When boron trisulfide (space group P2₁/c) is calculated with r²SCAN+rVV10, the theoretical density is 1.99 g/cm^3, the energy above the convex hull of competing phases is -15 meV/atom and the atomization energy per atom is 4.85 eV per atom. Experiment gives it a density of 1.95 g/cm³ (monoclinic, directly measured density). Experiment gives B2S3 (phase not stated) a cohesive energy of 4.4 eV per atom (heats of formation).
When cerium(IV) germanate(1 1 2) surface (space group I4₁/a) is calculated with DFT (r2SCAN), the surface energy per unit area is 0.98 J m-2.